Computed values

MACE-MPA-0 (machine-learned potential) predicts that the (001) face of Mg4Ni3 [C2/m] (slab thickness = 16.0 Å) has a γ_surf of 1.06 J/m2.